BaSi2, film, in (010) orientation,, approximately 8 Å thick, with La on the outermost Ba sites / r²SCAN / density of states within about 0.2 eV of the Fermi energy 0.328 states/eV per atom